Simulation summary

DFT-LDA predicts that antiperovskite Ti$_{3}$InN (+1.5% uniaxial strain along [001]) (remark: without LO-TO splitting) has a highest zone-center phonon of 638 cm⁻¹.

TM gives TaGa$_{2}$Al$_{3}$ in P$\bar{4}$m2 (on the lattice of HfGa2Al3) a density of states within about 0.2 eV of the Fermi level of 0.430 states/eV per atom.

rVV10 gives Cd2SePo in I-42d a volume of 35 Å³ per atom.

PET-OMat-S (machine-learned potential) predicts that CdSnGe$_{2}$As$_{4}$ in I$\bar{4}$ (remark: doubtful: it relaxed to a cell whose proportions differ from the given one's by over 8%) has a volume of 28 Å³ per atom.

HISS gives ScGaZnO$_{4}$ in R3m (+0.75% biaxial strain in the (0001) plane) a computed band gap of 5.2 eV.

r²SCAN+rVV10 predicts that SnO in Pmn2$_{1}$ (+1% biaxial strain in the (001) plane) has a lattice constant a of 3.336 Å, a lattice constant b of 5.815 Å, a density of 5.854 g/cm³, a mean distance to the nearest neighbour of 2.118 Å, a shortest distance from O to its first shell of neighbours of 2.118 Å and a longest distance from O to its first shell of neighbours of 2.133 Å. When unstrained SnO (tetragonal, P4/nmm) is measured, the density is 6.45 g/cm³ (298 K).

OFR2 gives NbWMo$_{2}$ in P4/mmm a volume of 16 Å³ per atom.

MS0 gives Sc2NiZn in P4/mmm a computed band gap of 0.0 eV.

r2SCAN meta-GGA predicts that LaIr in R-3m has a formation energy of -0.6 eV per atom.

DD-RSH-CAM predicts that CsRb$_{2}$Ir$_{3}$S$_{6}$ in Cm (+2% biaxial strain in the (001) plane, other dimensions held) has a computed smallest direct gap of 2.811 eV.

DFT (PBEsol) predicts that Ti$_{2}$AuAgAl$_{2}$ in P$\bar{6}$m2 has a volume of 16 Å³ per atom.

r²SCAN+D3(BJ)-ATM gives CaY2TiO6 in R3 (remark: doubtful: it includes the strain energy of another functional's geometry) a formation energy of -3.6 eV per atom.

DFT (PBEsol) predicts that IrZnGa in P-62m has a volume of 14 Å³ per atom.

HSE06 hybrid DFT predicts that La$_{4}$Ga$_{2}$O in I4/mmm (remark: without LO-TO splitting) has a highest zone-center phonon of 367 cm⁻¹.

DFT (PBEsol) gives CaZnSi in P6$_{3}$/mmc a density of states within about 0.2 eV of the Fermi level of 0.250 states/eV per atom.

HSE06 hybrid DFT gives Cd$_{2}$MgSe$_{2}$Te in Immm a formation energy of -0.7 eV per atom.